Computed values

AgNNi3 [Pm-3m], +3% biaxial strain parallel to (001), zero out-of-plane strain; DFT (PBEsol); lowest optical phonon frequency at Γ (imaginary shown as negative) 136.2 cm-1
GaSrZn [P6_3/mmc]; PET-OMat-S (machine-learned potential); lowest optical phonon frequency at Γ (imaginary shown as negative) 59.15 cm-1
Ba2LaO6Sb [Fm-3m]; r2SCAN meta-GGA; lowest optical phonon frequency at Γ (imaginary shown as negative) -110.5 cm-1
Hf2N4Nb3 [P-3m1]; SevenNet-0 (machine-learned potential); lowest optical phonon frequency at Γ (imaginary shown as negative) 51.65 cm-1
I6MgPb2 [C2/m]; HSE06+D3(BJ); lowest optical phonon frequency at Γ (imaginary shown as negative) 11.68 cm-1
Co3NiRh2 [C2/m], uniaxial strain ∥ [001]: -1%; r2SCAN meta-GGA; lowest optical phonon frequency at Γ (imaginary shown as negative) 121.2 cm-1
NiAs-type IrSb; DFT (PBEsol); lowest optical phonon frequency at Γ (imaginary shown as negative) 51.46 cm-1
KAgF6 [R-3m]; r2SCAN meta-GGA; lowest optical phonon frequency at Γ (imaginary shown as negative) -49.51 cm-1; mean electronic dielectric constant ε∞ 2.749; zero-frequency electronic refractive index (directional average) 1.658
Nb3Ir [Pm-3n], +0.5% biaxial strain in the (001) plane; r2SCAN meta-GGA; lowest optical phonon frequency at Γ (imaginary shown as negative) 111.3 cm-1
Mg2N3Ta [C2/c]; r2SCAN meta-GGA; lowest optical phonon frequency at Γ (imaginary shown as negative) 118.5 cm-1; orientation-averaged phonon thermal conductivity at 300 K 22.75 W/(m K); average κL at 300 K (isotopically pure) 22.95 W/(m K)
CGe3Si2Sn2 [Amm2], 6 GPa; HSE06 hybrid DFT; lowest optical phonon frequency at Γ (imaginary shown as negative) 39.79 cm-1
S2Se2TeZn5 [R3m], +1.5% (10-10) biaxial strain; DFT (PBEsol); lowest optical phonon frequency at Γ (imaginary shown as negative) 34.58 cm-1